First-principles data

Formula; Symmetry; Method; Result
Pd4Au3Al; I4/mmm; HISS+SOC; calculated energy band gap 0.00 eV
Ba2CaS3; P-3m1; DFT (r2SCAN); "lattice parameter a 4.363 angstrom; unit-cell edge length c 10.77 angstrom; volumetric mass density 3.844 g/cm³; average nearest-neighbor distance ⟨dNN⟩ 3.061 angstrom; mean nearest-neighbour (NN) distance of barium for a coordination number of 6 3.167 angstrom"